- CsErZnTe3 (space group Cmcm): PBEsol, harmonic cesium mean force constant ⟨F⟩ calculated with PBEsol 22 N/m